[vdW-DF2] MgSnS3 (magnesium tin sulfide) (Pnma, #62) (remark: doubtful: it relaxed to a cell whose proportions differ from the given one's by over 8%): volume = 23.2 Å³/atom